First-principles data

compound & symmetry & method & Hill shear modulus [GPa] & VRH Young's modulus [GPa] & energy relative to the I4/mcm phase [meV/atom] & Poisson's ratio (Voigt–Reuss–Hill average) & aggregate compressional wave velocity V$_{P}$ [km/s] & transverse elastic wave velocity in the polycrystal [km/s] \\
\hline
ordered In$_{0.5}$Al$_{0.5}$Te & R$\bar{3}$m & PET-OMAD-S (machine-learned potential) & 21.82 & 55.96 & 39.65 & 0.282 & 3.424 & 1.886 \\